When Hf3SnO8 (space group P2) is calculated with r2SCAN, the flatness of the equilibrium shape is 1.1, the share of the equilibrium shape on its main form of face is 30 % and the sphericity of the equilibrium shape is 0.934.

When orthorhombic Ba2UO3N (space group Immm, #71) is calculated with r2SCAN, the flatness of the equilibrium shape is 1.139 and the mean surface energy of the equilibrium shape is 0.79 J/m².

We ran r2SCAN+rVV10 on CdBeTe2 (space group Pna21) and found that its flatness of the equilibrium shape is 1.02, its mean surface energy of the equilibrium shape is 0.464 J/m² and its formation energy of a 5 nm particle is -0.366 eV per atom.

When wurtzite-derived Mg2SbN3 (space group Cmc21, #36) is calculated with r2SCAN, the flatness of the equilibrium shape is 1.02 and the mean surface energy of the equilibrium shape is 1.71 J/m².

When PdCrSbO6 (space group P42nm) is calculated with r2SCAN, the flatness of the equilibrium shape is 1, the share of the equilibrium shape on its main form of face is 53 % and the mean surface energy of the equilibrium shape is 1.29 J/m².

When trigonal BaInSb (space group P3m1, #156) is calculated with r2SCAN+rVV10 (remark: with most of the surface rearranged), the flatness of the equilibrium shape is 1.

When orthorhombic Cu2SiSe2S (space group Cmc21, #36) is calculated with r2SCAN+rVV10, the flatness of the equilibrium shape is 1.46, the share of the equilibrium shape on its main form of face is 32 %, the mean surface energy of the equilibrium shape is 0.456 J/m² and the formation energy of a 5 nm particle is -0.323 eV per atom.

We ran r2SCAN+rVV10 on monoclinic Ag2HgGeTe2Se2 (space group C2, #5) and found that its flatness of the equilibrium shape is 1.17 and its mean surface energy of the equilibrium shape is 0.378 J/m².

When triclinic Ni6O7 (space group P-1, #2) is calculated with r2SCAN, the flatness of the equilibrium shape is 1.107, the share of the equilibrium shape on its main form of face is 36 % and the sphericity of the equilibrium shape is 0.82.

We ran r2SCAN on orthorhombic CaTi2SnO6 (space group Amm2, #38) and found that its flatness of the equilibrium shape is 1.03 and its mean surface energy of the equilibrium shape is 1.05 J/m².

When monoclinic CuNbO3 (space group C2/m, #12) is calculated with r2SCAN+U, the flatness of the equilibrium shape is 1.08, the share of the equilibrium shape on its main form of face is 45 %, the formation energy of a 5 nm particle is -2.172 eV per atom and the sphericity of the equilibrium shape is 0.879.

We ran r2SCAN on Na2Te2O7 (space group Imma) (remark: with most of the surface rearranged) and found that its flatness of the equilibrium shape is 1.04 and its mean surface energy of the equilibrium shape is 1.04 J/m².

When orthorhombic Li3GaGeO5 (space group Pna21, #33) is calculated with r2SCAN, the flatness of the equilibrium shape is 1.02, the share of the equilibrium shape on its main form of face is 27 % and the mean surface energy of the equilibrium shape is 1.192 J/m².

We ran r2SCAN on Ca2BiO2(AsO4) (space group Cmc21) and found that its flatness of the equilibrium shape is 1.15 and its mean surface energy of the equilibrium shape is 0.74 J/m².

We ran r2SCAN+rVV10 on orthorhombic Hg2ZnTeSe2 (space group Cmc21, #36) and found that its flatness of the equilibrium shape is 1.05, its share of the equilibrium shape on its main form of face is 26 %, its mean surface energy of the equilibrium shape is 0.332 J/m² and its formation energy of a 5 nm particle is -0.281 eV per atom.

We ran r2SCAN+rVV10 on rhombohedral CdAlBiTe (space group R3m, #160) and found that its flatness of the equilibrium shape is 1.

When modderite (cobalt arsenide) is calculated with r2SCAN, the flatness of the equilibrium shape is 1.03, the share of the equilibrium shape on its main form of face is 37 %, the mean surface energy of the equilibrium shape is 1.05 J/m² and the formation energy of a 5 nm particle is -0.075 eV per atom.

When CdGeN2 (space group Pna21) is calculated with r2SCAN, the flatness of the equilibrium shape is 1.13 and the mean surface energy of the equilibrium shape is 1.677 J/m².

We ran r2SCAN+rVV10 on orthorhombic Cd4Se3S (space group Pmn21, #31) and found that its flatness of the equilibrium shape is 1.014, its share of the equilibrium shape on its main form of face is 20 %, its mean surface energy of the equilibrium shape is 0.52 J/m² and its formation energy of a 5 nm particle is -0.622 eV per atom.

When trigonal MgZn7O8 (space group P3m1, #156) is calculated with r2SCAN, the flatness of the equilibrium shape is 1, the share of the equilibrium shape on its main form of face is 42 % and the mean surface energy of the equilibrium shape is 1.34 J/m².

When BiMn2O5 (space group Pbam) is calculated with r2SCAN, the flatness of the equilibrium shape is 1.09 and the sphericity of the equilibrium shape is 0.892.

When orthorhombic Cd3TeS2 (space group Fdd2, #43) is calculated with r2SCAN+rVV10, the flatness of the equilibrium shape is 1.066.

When monoclinic ThP2N4 (space group C2, #5) is calculated with r2SCAN (remark: with most of the surface rearranged), the flatness of the equilibrium shape is 1.103 and the mean surface energy of the equilibrium shape is 1.01 J/m².